First-principles data

1. tetragonal Mg2ZnCdO4 in P-4m2, 2/2 SL: PBE+D3 (remark: doubtful: it includes the strain energy of another functional's geometry) formation enthalpy -1.87 eV atom⁻¹
2. NiPd in P4/mmm, 3 + 3 superlattice: PBEsol formation enthalpy 0.03 eV atom⁻¹
3. Nb6InPt in P-4m2, 2 + 2 superlattice: rev-vdW-DF2 (remark: doubtful: it includes the strain energy of another functional's geometry) formation enthalpy -0.21 eV atom⁻¹
4. Mg6O4SeS in P-3m1, 1 + 1 superlattice: SevenNet-l3i5 (machine-learned potential) volume 12.9 Å^3/atom
5. indium sulphide (In2S3), freestanding sheet: PET-OMAD-S+D3(BJ) (machine-learned potential) formation enthalpy -0.61 eV atom⁻¹
6. trigonal In3GaTe2SeS in P3m1, 1/1 SL: LDA theoretical energy gap 0.19 eV
7. SrMg2N2 in P-3m1: PBE CBM effective mass 0.19 m0
8. tetragonal MgCdZn2O4 in P-4m2, 1/1 SL: LDA density 5.548 g/cc, average nearest-neighbor distance 1.981 Å, length of lattice vector a 3.270 Å, c lattice constant 9.280 Å, average distance d_avg from Mg to the 4 nearest atoms 1.952 Å, average distance d_avg from Cd to the 4 nearest atoms 2.164 Å
9. orthorhombic HfZrV2Re2 in Pmma, 2/2 SL: PBE (remark: doubtful: it includes the strain energy of another functional's geometry) formation enthalpy -0.38 eV atom⁻¹
10. fluorite-type nickel disilicide: PET-OMat-S (machine-learned potential) formation enthalpy -0.35 eV atom⁻¹; vs expt.: formation enthalpy -94.2 kJ/mol (298 K)
11. antifluorite Na2Se in Fm-3m: PBEsol longitudinal wave velocity of the polycrystalline aggregate 4.173 km/s, polycrystalline transverse sound velocity 2.414 km/s, θ_D^el 269.8 K
12. hexagonal CoMn in P-6m2: PBEsol DOS within ~0.4 eV of E_F 1.325 states/eV per atom